[transition-state theory on optB88-vdW//r²SCAN+rVV10] bare TiN(100), reaction Ru(EtCp)2 → C14H17Ru* + H* (by C-H scission, on the surface's metal atoms; Ru(EtCp)2 = bis(ethylcyclopentadienyl)ruthenium) at a full inhibitor layer of butylsilane (bound by SiH3(nBu) → SiC4H11* + ½ H2; 5.6 per nm²), 1.78 nm² cell, gas at 10 Pa (remark: not checked against measurements; a structure isn't fully relaxed; from a constrained structure, not a true saddle; the final products' energy is unknown; the inhibitors move aside, over an unknown barrier; with estimated vibrations): log10 of the net rate per site in s⁻¹ at 150 °C, for this reaction in the absence of competing ones = -74.5, log10 of the net rate per site in s⁻¹ at 250 °C, for this reaction in the absence of competing ones = -60.4, log10 of the net rate per site in s⁻¹ at 350 °C, for this reaction in the absence of competing ones = -50.9
[transition-state theory on rev-vdW-DF2//r²SCAN+rVV10] amorphous HfO2 with 6.7 OH per nm², reaction O-H* + HfCp(NMe2)3 → O-Hf(C5H5)(NMe2)2* + HNMe2 (HfCp(NMe2)3 = (cyclopentadienyl)tris(dimethylamido)hafnium) at a full inhibitor layer of trimethoxy(phenyl)silane (bound by SiPh(OMe)3 + H* → SiC8H11O2* + CH4O; 2.5 per nm²), 1.19 nm² cell, gas at 10 Pa (remark: not checked against measurements; a structure isn't fully relaxed; from a constrained structure, not a true saddle; one patch of a glass that a learned potential made; the final products' energy is unknown; with estimated vibrations): log10 of the net rate per site in s⁻¹ at 150 °C, for this reaction in the absence of competing ones = -73.0, log10 of the net rate per site in s⁻¹ at 250 °C, for this reaction in the absence of competing ones = -60.4, log10 of the net rate per site in s⁻¹ at 350 °C, for this reaction in the absence of competing ones = -51.9
[transition-state theory on rev-vdW-DF2//r²SCAN+rVV10] Ru(0001) with O adatoms occupying 25% of the hcp hollow sites in a (2×2) array, reaction HfCl4 → HfCl3* + Cl* at a full inhibitor layer of aniline (bound by aniline → C6H6N* + ½ H2; 4.0 per nm²), less one molecule per cell,, 1.76 nm² cell, gas at 10 Pa (remark: not checked against measurements; from a constrained structure, not a true saddle; with estimated vibrations): log10 of the net rate per site in s⁻¹ at 150 °C, for this reaction in the absence of competing ones = 4.1, log10 of the net rate per site in s⁻¹ at 250 °C, for this reaction in the absence of competing ones = 3.9, log10 of the net rate per site in s⁻¹ at 350 °C, for this reaction in the absence of competing ones = 3.4
[transition-state theory on rev-vdW-DF2//r²SCAN+rVV10] bare Cu(111), reaction Hf(NMe2)4 → Hf(NMe2)3* + NMe2* (Hf(NMe2)4 = tetrakis(dimethylamido)hafnium) at a full inhibitor layer of butanoic acid (bound by nPrCOOH → C4H7O2* + ½ H2; 6.1 per nm²), less one molecule per cell,, 1.48 nm² cell, gas at 10 Pa (remark: not checked against measurements; a higher saddle may lie on the way; a surface atom is drawn up, over an unknown barrier; an unconfirmed saddle; the inhibitors move aside, over an unknown barrier; the product can fall back, so it assumes a further step that takes 1 s; with estimated vibrations): log10 of the net rate per site in s⁻¹ at 150 °C, for this reaction in the absence of competing ones = -46.8, log10 of the net rate per site in s⁻¹ at 250 °C, for this reaction in the absence of competing ones = -41.4, log10 of the net rate per site in s⁻¹ at 350 °C, for this reaction in the absence of competing ones = -37.7
[transition-state theory on r²SCAN+rVV10] bare W(110) slab, reaction Si2Cl6 → Si2Cl5* + Cl* at a full inhibitor layer of butanethiol (bound by BuSH → C4H9S* + ½ H2; 6.1 per nm²), 1.48 nm² cell, gas at 10 Pa (remark: not checked against measurements; from a constrained structure, not a true saddle; the final products' energy is unknown; the inhibitors move aside, over an unknown barrier; with estimated vibrations): log10 of the net rate per site in s⁻¹ at 250 °C, for this reaction in the absence of competing ones = -64.5, log10 of the net rate per site in s⁻¹ at 400 °C, for this reaction in the absence of competing ones = -50.3, log10 of the net rate per site in s⁻¹ at 550 °C, for this reaction in the absence of competing ones = -41.2
[transition-state theory on optB88-vdW//r²SCAN+rVV10] amorphous SiO2 with 4.1 OH per 100 Å² of surface, reaction [C8H17O3P]H* + HfCl4 → [C8H17O3P]HfCl3* + HCl at a full inhibitor layer of octylphosphonic acid (bound by OctPO3H2 + OH* → PC8H18O3* + H2O; 4.1 per nm²), less one molecule per cell,, 1.45 nm² cell, gas at 10 Pa (remark: not checked against measurements; a higher saddle may lie on the way; from a constrained structure, not a true saddle; one patch of a glass that a learned potential made; the products lie above the transition state; the reference layer relaxed to a lower form; the separated products may be too high; the slab has a lower form; with estimated vibrations): log10 of the net rate per site in s⁻¹ at 150 °C, for this reaction in the absence of competing ones = 3.4, log10 of the net rate per site in s⁻¹ at 250 °C, for this reaction in the absence of competing ones = 2.8, log10 of the net rate per site in s⁻¹ at 350 °C, for this reaction in the absence of competing ones = 2.4
[transition-state theory on ωB97M-V//r²SCAN+rVV10] non-crystalline Si3N4 with 4.3 surface NH2 and 4.3 surface NH per square nanometer, reaction N-[C6H12BO2]* + Hf(NMe2)4 → N-Hf(NMe2)3* + [C6H12BO2]NMe2 (Hf(NMe2)4 = tetrakis(dimethylamido)hafnium) at a full inhibitor layer of pinacolborane (bound by HBpin + H* → BC6H12O2* + H2; 1.7 per nm²), less one molecule per cell,, 1.16 nm² cell, gas at 10 Pa (remark: not checked against measurements; crowded by its periodic images; its edge-sharing tetrahedra may be unusually reactive; one patch of a glass that a learned potential made; the slab has a lower form; with estimated vibrations): log10 of the net rate per site in s⁻¹ at 150 °C, for this reaction in the absence of competing ones = -18.5, log10 of the net rate per site in s⁻¹ at 250 °C, for this reaction in the absence of competing ones = -16.5, log10 of the net rate per site in s⁻¹ at 350 °C, for this reaction in the absence of competing ones = -15.1
[transition-state theory on r²SCAN+rVV10] bare CoSi2(111), ending in a Si-Co-Si trilayer, reaction Hf(NMe2)4 → C8H23HfN4* + H* (by C-H scission; Hf(NMe2)4 = tetrakis(dimethylamido)hafnium) at a full inhibitor layer of butanethiol (bound by BuSH → C4H9S* + H*; 3.6 per nm²), less one molecule per cell,, 1.10 nm² cell, gas at 10 Pa (remark: not checked against measurements; assumes that the H is carried off; other bonds change too; with estimated vibrations): log10 of the net rate per site in s⁻¹ at 150 °C, for this reaction in the absence of competing ones = -10.2, log10 of the net rate per site in s⁻¹ at 250 °C, for this reaction in the absence of competing ones = -9.9, log10 of the net rate per site in s⁻¹ at 350 °C, for this reaction in the absence of competing ones = -9.7
[transition-state theory on rev-vdW-DF2//r²SCAN+rVV10] Si(100)-(2×1), with one NH2 and one H on each dimer, and every NH2 on the same side of the row, reaction N-H* + HfCl4 → N-HfCl3* + HCl, 1.18 nm² cell, gas at 10 Pa (remark: this method missed its lab check on sticking probabilities; the adsorbed by-product has given its proton to another atom; with estimated vibrations): log10 of the net rate per site in s⁻¹ at 150 °C, for this reaction in the absence of competing ones = -6.3, log10 of the net rate per site in s⁻¹ at 250 °C, for this reaction in the absence of competing ones = -2.4, log10 of the net rate per site in s⁻¹ at 350 °C, for this reaction in the absence of competing ones = -1.6, log10 of the net rate per site in s⁻¹ at 450 °C, for this reaction in the absence of competing ones = -1.1
[transition-state theory on optB88-vdW//r²SCAN+rVV10] bare Mo(110) slab, reaction [C4H9S]* + Si(OH)(OtBu)3 → OH* + [C4H9S]Si(OtBu)3 (Si(OH)(OtBu)3 = tris(tert-butoxy)(hydroxy)silane) at a full inhibitor layer of butanethiol (bound by BuSH → C4H9S* + ½ H2; 5.9 per nm²), 1.54 nm² cell, gas at 10 Pa (remark: not checked against measurements; a surface atom is drawn up, over an unknown barrier; an inhibitor lifts off the surface, over an unknown barrier; from a constrained structure, not a true saddle; the final products' energy is unknown; with estimated vibrations): log10 of the net rate per site in s⁻¹ at 150 °C, for this reaction in the absence of competing ones = -97.1, log10 of the net rate per site in s⁻¹ at 250 °C, for this reaction in the absence of competing ones = -79.3, log10 of the net rate per site in s⁻¹ at 350 °C, for this reaction in the absence of competing ones = -67.1
[transition-state theory on rev-vdW-DF2//r²SCAN+rVV10] amorphous Al2O3 with 7.2 OH per nm², reaction O-[C4H12NSi]* + HfCl4 → O-HfCl3* + [C4H12NSi]Cl at a full inhibitor layer of bis(dimethylamino)dimethylsilane (bound by SiMe2(NMe2)2 + H* → SiC4H12N* + C2H7N; 1.8 per nm²), 1.11 nm² cell, gas at 10 Pa (remark: not checked against measurements; an unconfirmed saddle; one patch of a glass that a learned potential made; the separated products may be too high; the slab has a lower form; with estimated vibrations): log10 of the net rate per site in s⁻¹ at 150 °C, for this reaction in the absence of competing ones = -11.7, log10 of the net rate per site in s⁻¹ at 250 °C, for this reaction in the absence of competing ones = -9.5, log10 of the net rate per site in s⁻¹ at 350 °C, for this reaction in the absence of competing ones = -8.0